Calculated properties

DFT (PBEsol) gives CaGe$_{2}$Zn [No. 166] a lowest Γ-point phonon frequency excluding acoustic modes (imaginary reported as negative) of 60.56 cm⁻¹. DFT (PBEsol) predicts that Cd2OS [Pnma] has a lowest Γ-point phonon frequency excluding acoustic modes (imaginary reported as negative) of 34.30 cm⁻¹. MACE-MPA-0 (machine-learned potential) predicts that InNiTiZn [No. 216] has a lowest Γ-point phonon frequency excluding acoustic modes (imaginary reported as negative) of 111.3 cm⁻¹. r²SCAN+D3(BJ) predicts that CO$_{2}$ [No. 166] has a lowest Γ-point phonon frequency excluding acoustic modes (imaginary reported as negative) of 160.1 cm⁻¹. PET-OMat-S (machine-learned potential) predicts that ordered HgSe$_{0.8}$Te$_{0.2}$ [No. 160] has a lowest Γ-point phonon frequency excluding acoustic modes (imaginary reported as negative) of 16.69 cm⁻¹. DFT (r2SCAN) predicts that Mg2C3 [C2/m] (+3.6% uniaxial strain along [001], other dimensions held) has a lowest Γ-point phonon frequency excluding acoustic modes (imaginary reported as negative) of 230.7 cm⁻¹. MACE-MPA-0 (machine-learned potential) gives Al$_{4}$Cu$_{3}$Ru [No. 123] a lowest Γ-point phonon frequency excluding acoustic modes (imaginary reported as negative) of 85.70 cm⁻¹. PET-MAD-S 1.6 (machine-learned potential) predicts that HfMo$_{4}$TaW$_{2}$ [No. 123] has a lowest Γ-point phonon frequency excluding acoustic modes (imaginary reported as negative) of 99.93 cm⁻¹. DFT (r2SCAN) gives ordered Si$_{0.5}$Sn$_{0.5}$ [No. 187] (+1% biaxial strain parallel to (0001)) a lowest Γ-point phonon frequency excluding acoustic modes (imaginary reported as negative) of 50.51 cm⁻¹, a mean phonon thermal conductivity κ$_{ph}$ at a temperature of 300 K of 54.73 W/m·K, a phonon thermal conductivity perpendicular to the c-axis at room temperature of 59.05 W/m·K, a phonon thermal conductivity along the c-axis at room temperature of 46.08 W/m·K and a mean κ$_{lat}$ of the monoisotopic crystal at room temperature of 64.61 W/m·K. PET-OMAD-S (machine-learned potential) gives B5N3PAs [Imm2] a lowest Γ-point phonon frequency excluding acoustic modes (imaginary reported as negative) of 146.2 cm⁻¹. PET-MAD-S 1.6 (machine-learned potential) predicts that CdIn$_{2}$O$_{6}$Sn [No. 148] has a lowest Γ-point phonon frequency excluding acoustic modes (imaginary reported as negative) of 96.02 cm⁻¹, a mean phonon thermal conductivity κ$_{ph}$ at a temperature of 300 K of 6.648 W/m·K, a phonon thermal conductivity perpendicular to the c-axis at room temperature of 7.192 W/m·K, a phonon thermal conductivity along the c-axis at room temperature of 5.559 W/m·K and a mean κ$_{lat}$ of the monoisotopic crystal at room temperature of 6.683 W/m·K. DFT (r2SCAN) gives HgPb$_{2}$S$_{5}$Sn$_{2}$ [No. 8] (+0.75% biaxial strain parallel to (010)) a lowest Γ-point phonon frequency excluding acoustic modes (imaginary reported as negative) of 26.10 cm⁻¹. HSEsol gives MoNi$_{3}$ [No. 194] a lowest Γ-point phonon frequency excluding acoustic modes (imaginary reported as negative) of 133.2 cm⁻¹. DFT (r2SCAN) gives AsCd$_{2}$I [No. 122] (P = 2 GPa) a lowest Γ-point phonon frequency excluding acoustic modes (imaginary reported as negative) of 21.74 cm⁻¹. DFT (PBEsol) gives Ba$_{3}$Lu$_{2}$O$_{6}$ [No. 139] a lowest Γ-point phonon frequency excluding acoustic modes (imaginary reported as negative) of 50.49 cm⁻¹, a direction-averaged optical dielectric constant of 4.328, an orientationally averaged refractive index in the long-wavelength limit of 2.080 and an optical birefringence (extraordinary minus ordinary) of 0.065. vdW-DF-cx predicts that tetragonal zircon BiO$_{4}$V (+0.75% biaxial strain parallel to (001)) has a lowest Γ-point phonon frequency excluding acoustic modes (imaginary reported as negative) of 62.16 cm⁻¹.